Simulation summary

Calculations on trigonal palladium platinum telluride (PdPtTe₂) (P3̄m1, no. 164) with PBEsol yield an elastic modulus C33 of 183.6 GPa, an elastic modulus C44 of 18.81 GPa, a ν_VRH of 0.415, a polycrystalline longitudinal sound velocity of 3.776 km s⁻¹, a shear sound speed (polycrystalline) of 1.438 km s⁻¹ and a Debye temperature from elastic constants of 175.5 K.
With r2SCAN, we obtain for WN (P63/mmc) an a of 2.839 angstrom and a lattice parameter c of 11.58 angstrom.